Simulation summary

DFT-r2SCAN gives PtSrGe₃ in No. 107 a density of states at the Fermi energy including spin-orbit interaction of 0.29 per eV per atom.

DFT-r2SCAN predicts that CuPd₇As₂ in No. 139 has an interband imaginary permittivity ε″ at 0.5 eV of 75, an interband imaginary permittivity ε″ at 0.75 eV of 40, an interband imaginary permittivity ε″ at 1 eV of 33, an interband imaginary permittivity ε″ at 1.25 eV of 25, an interband imaginary permittivity ε″ at 1.5 eV of 17 and an interband imaginary permittivity ε″ at 2 eV of 15.